Calculated properties

cubic CrIr3 (space group Pm-3m) by r2SCAN -> density of electronic states g(E) within roughly 0.2 eV on either side of the Fermi level 0.661 states/eV per atom, mean carrier speed at the Fermi energy 5.983 10⁵ m/s, spin polarization near EF 41.32 %, maximum local spin moment 2.409 μ_B
B2 YIn (space group Pm-3m) by LDA -> density of electronic states g(E) within roughly 0.4 eV on either side of the Fermi level 0.617 states/eV per atom
tetragonal Ta3W (space group P4/mmm), point defect Hf(W), 1-in-8 replacement by rVV10 (remark: doubtful: it includes the strain energy of another functional's geometry) -> energy of substitution 0.51 eV
Pb2Ti3O8 (space group C2/m), (110) surface, 16.0 Å film by r2SCAN+rVV10 -> surface energy σ 0.77 J/m2
monoclinic tantalum diselenide (space group C2/m) by HSE06+D3(BJ) -> density of electronic states g(E) within roughly 0.4 eV on either side of the Fermi level 0.294 states/eV per atom
Cs2MnI6 (space group Fm-3m) by PBEsol+DMFT -> calculated band gap Eg 0.54 eV
trigonal IrCo4Pt (11-20) surface (space group P-3m1), t_film = 7.8 Å by GAM -> density of electronic states g(E) within roughly 0.2 eV on either side of the Fermi level 1.093 states/eV per atom, spin polarization near EF -66.14 %, maximum local spin moment 2.016 μ_B
AuIn, film, in (001) orientation,, approx. thickness 13 Å, Ag instead of the outermost In by HISS+SOC -> vacuum work function 4.28 eV
rhombohedral La3GaO (space group R-3m), point defect N(O), 1-in-7 replacement by HSE06 -> density of electronic states g(E) within roughly 0.4 eV on either side of the Fermi level 0.469 states/eV per atom
M-type lutetium tantalate, point defect Cr(Lu), 1-in-4 replacement by HSE06 -> energy of substitution 5.29 eV
monoclinic Hf2Pt8AlNi5 (space group C2/m), near pair by PET-OMat-S (machine-learned potential) (remark: doubtful: the cells may differ in a second way, such as a distortion that only some of them made, so their differences needn't come from the stated change) -> energy of the pair relative to the two isolated defects 0.077 eV
rhombohedral Sc3InS6 (space group R3) by r2SCAN+rVV10 (remark: doubtful: it includes the strain energy of another functional's geometry) -> heat of formation -1.87 eV atom⁻¹
ScBi2S4Cl (space group C2/m), (010) surface, 7.8 Å film by HISS -> calculated band gap Eg 2.94 eV
orthorhombic La3Ga3Ge (space group Imm2) by SevenNet-0 (machine-learned potential) -> heat of formation -0.70 eV atom⁻¹
cubic nickel digermanide (space group Fm-3m), neutral point defect Ge(Ni), 24-atom supercell by PBEsol -> density of electronic states g(E) within roughly 0.4 eV on either side of the Fermi level 0.390 states/eV per atom
orthorhombic AgCNS, point defect W(Ag), 1-in-8 replacement by EV93 (remark: doubtful) -> total magnetization of the cell 1.001 μ_B, maximum local spin moment 0.479 μ_B
hexagonal Zr3IrRh2Zn3 (space group P-62m) by PBEsol -> heat of formation -0.61 eV atom⁻¹
triclinic Hg2Zn3CdS2Se4 (space group P1) by LDA -> average volume per atom 23.5 Å^3/atom
tetragonal Ti2VCN2 (space group I4/mmm), neutral point defect N(C), 30-atom supercell by r2SCAN -> density of electronic states g(E) within roughly 0.4 eV on either side of the Fermi level 0.428 states/eV per atom
triclinic HfZr3Nb (010) surface (space group P-1), t_film = 14.0 Å by r2SCAN -> density of electronic states g(E) within roughly 0.2 eV on either side of the Fermi level 1.230 states/eV per atom
orthorhombic NbW2MoS8 (space group Pmm2) by GFN1-xTB (tight binding) -> density of electronic states g(E) within roughly 0.4 eV on either side of the Fermi level 0.392 states/eV per atom
CsIBr2 (space group R-3m) by rev-vdW-DF2 (remark: doubtful: it includes the strain energy of another functional's geometry) -> heat of formation -1.30 eV atom⁻¹
A15 Mo3Pt (space group Pm-3n), point defect Au(Pt), 1-in-8 replacement by PBEsol -> density of electronic states g(E) within roughly 0.4 eV on either side of the Fermi level 0.964 states/eV per atom
Fe3Pt (space group I4/mmm), (100) surface, 9.1 Å film by HISS (remark: doubtful: the run may have ended in a false, metastable or unconverged electronic or spin state) -> vacuum work function 4.21 eV
orthorhombic Pd2Al (space group Pnma), point defect Mn(Al), 1-in-8 replacement by HSE06 -> density of electronic states g(E) within roughly 0.4 eV on either side of the Fermi level 0.285 states/eV per atom, spin polarization near EF 0.30 %, total magnetization of the cell 4.705 μ_B, maximum local spin moment 4.383 μ_B
trigonal CaMgS2O8 (space group P-3m1) by PBEsol -> CBM effective mass 0.65 m_0
monoclinic NiAg2CuO4 (space group P2/m), neutral point defect V(Ni), 32 atoms per supercell, pure elements as reference by HSE06 (remark: doubtful: it includes the strain energy of another functional's geometry) -> formation enthalpy 5.91 eV
triclinic Cd2Be4Se5S (space group P1) by MS2 (remark: doubtful: it includes the strain energy of another functional's geometry) -> ΔH_mix relative to CdBe2S3 (Cc) and CdBe2Se3 (Cc) 4.072 meV atom⁻¹
monoclinic Pd2GeO6 (space group C2/m), nanosheet, 3-layer by HSE06+D3(BJ) -> calculated band gap Eg 2.98 eV
cubic CuInSn (space group F-43m), point defect Ga(In), with 12.5% gallium by HSE06 (remark: doubtful) -> density of electronic states g(E) within roughly 0.4 eV on either side of the Fermi level 0.263 states/eV per atom
rhombohedral Rh4SiP (space group R-3m), point defect As(P), 1-in-4 replacement by HSE06 -> density of electronic states g(E) within roughly 0.4 eV on either side of the Fermi level 0.362 states/eV per atom
tetragonal CsLiI2 (001) surface (space group P4/nmm), t_film = 10.5 Å by r2SCAN+rVV10 -> calculated band gap Eg 4.26 eV